NbMoS$_{2}$Se$_{2}$ [P3m1, #156], iodine dopant on a selenium site (ISe) (next to 3 Nb), 1 in 8 | optB88-vdW (remark: doubtful: it includes the strain energy of another functional's geometry) | ΔE$_{sub}$ -0.03 eV